formula; space group; case; theory; remark; result
PbO; Pnma; sheet, 4 layers; rev-vdW-DF2; -; hole conductivity effective mass (directional harmonic mean) 2.619 m_0
CaIrFeGe₂; I-4m2, #119; -; GGA-PBEsol; -; "length of lattice vector a 4.058 angstrom; lattice parameter c 10.26 angstrom; ρ_calc 8.518 g/cc; average distance from each atom to its closest neighbor 2.544 angstrom; shortest nearest-neighbor distance 2.392 angstrom"
TaV3Pt8Ni4; I222; -; r2SCAN+rVV10; doubtful: it includes the strain energy of another functional's geometry; ΔE_mix vs. I-4m2 TaPt₂Ni and I-4m2 VPt₂Ni -0.539 meV atom⁻¹
AgAl₇; Fm-3m, #225; Sn substituting for Al (next to 2 Ag and 10 Al), substitution level 1/28; LDA; -; electronic density of states near the Fermi level (within about 0.4 eV) 0.354 states/eV per atom
Y₂PdGa₇; P4mm, #99; neutral Ga vacancy (site 1 of 5), 30 atoms per supercell; HSE06; -; electronic density of states near the Fermi level (within about 0.4 eV) 0.275 states/eV per atom
HfZrIBr₃Cl₂; P1, #1; -; MACE-MPA-0 (machine-learned potential); doubtful: it includes the strain energy of another functional's geometry; ΔE_mix vs. C2 HfZrI₄Cl₂ and C2 HfZrBr₄Cl₂ 5.729 meV atom⁻¹
Nb4N5; I4/m; (110) surface, 4.8 Å film; LDA; doubtful: it includes the strain energy of another functional's geometry; surface energy σ 2.7 J m-2
Ti₃WNi₂; P4/mmm, #123; (110) face, t_film = 6.6 Å; EAM (force field); -; surface energy σ 1.8 J m-2
TaNb₂Mo₃; Cmmm, #65; (010) face, t_film = 4.6 Å; HSE06; doubtful: it includes the strain energy of another functional's geometry; surface energy σ 2.8 J m-2
orthorhombic zinc silicon nitride; -; Br substituting for N (site 1 of 2), Br doping level: 6.25%; HSE06; -; "length of lattice vector a 5.344 angstrom; b-axis lattice constant 6.377 angstrom; lattice parameter c 5.131 angstrom; relative variation of the volume per atom 6.089 %"
HfZrS₃Te; P-3m1, #164; Br substituting for S (site 3 of 3), substitution level 1/18; HSE06+D3(BJ); -; electronic density of states near the Fermi level (within about 0.4 eV) 0.226 states/eV per atom
Sc₄PdIn₃; P4/mmm, #123; W substituting for Sc (12-fold site), W doping level: 12.5%; r²SCAN; -; electronic density of states near the Fermi level (within about 0.4 eV) 0.736 states/eV per atom